Calculated properties

PET-OMAD-S (machine-learned potential) gives ordered Ga$_{0.5}$In$_{0.5}$As$_{0.5}$Sb$_{0.5}$ [R3m, no. 160] a minimum optical phonon frequency ω$_{min}$ at the Γ point (imaginary modes negative) of 39.85 1/cm.
PBEsol predicts that NiIr$_{5}$Ge$_{3}$Si$_{3}$ [Imm2, no. 44] has a cell volume per atom of 14.4 Å^3/atom.
PBE predicts that Pt$_{2}$NiCu$_{3}$ intermetallic [P$\bar{3}$m1, no. 164] has a lattice parameter a of 2.691 Å, a c of 12.73 Å, a density of 13.30 g/cm^3, a mean nearest-neighbor separation of 2.597 Å, a d$_{min}$(Ni–first shell) of 2.650 Å and a first-shell Ni bond distance (max.) of 2.691 Å.
EAM (force field) predicts that WMo$_{5}$ intermetallic [C2/m, no. 12] has a cell volume per atom of 15.7 Å^3/atom.
PET-OMat-S (machine-learned potential) predicts that PdNi$_{6}$ intermetallic [Immm, no. 71] (ε$_{biax}$ = +1.6% in the (010) plane, all other strains zero) has a strain energy of 7.308 meV per atom and a ⟨σ$_{∥}$⟩ (tension positive) of 6.110 GPa.
PET-OMat-S (machine-learned potential) predicts that AuCrSe$_{2}$ (gold chromium selenide) [P$\bar{3}$m1, no. 164] (remark: without LO-TO splitting) has an ω$_{max}$(Γ) of 187 1/cm.
PBEsol predicts that SnSi$_{2}$ (tin silicide) [Imma, no. 74] has a G$_{H}$ of 37.49 GPa and an E$_{Hill}$ of 95.48 GPa.
GLLB-SC predicts that SrAl$_{2}$TiO$_{6}$ (strontium aluminum titanium oxide) [R32, no. 155] has a directional harmonic mean hole mass ⟨1/m$_{h}$*⟩⁻¹ of 1.638 m0.
PBE predicts that a sheet of HfSnS$_{4}$ (hafnium tin sulfide) (remark: without LO-TO splitting) has an ω$_{max}$(Γ) of 328 1/cm.
PBE+U predicts that NaVF$_{5}$ (sodium vanadium fluoride) [Pnma, no. 62] has a formation energy from the elements of -3.09 eV/atom.
r2SCAN gives SnSi$_{5}$C$_{6}$ [C2, no. 5] (under 10 GPa) an electron effective mass m* of 0.29 m0.
PBEsol predicts that hexagonal close-packed magnesium metal (under 1.5 GPa) has a density of states N(E) averaged over approximately E$_{F}$ ± 0.2 eV of 0.422 states/eV per atom, a direction-averaged Drude plasma frequency of 7.723 eV, an in-plane Drude plasma frequency of 7.548 eV, a Drude plasma energy ħω_p along the c axis of 8.063 eV, a bulk resistivity × MFP, directional mean of 9.458 10⁻¹⁶ Ω m² and a resistivity–mean free path product in the basal plane of 9.760 10⁻¹⁶ Ω m².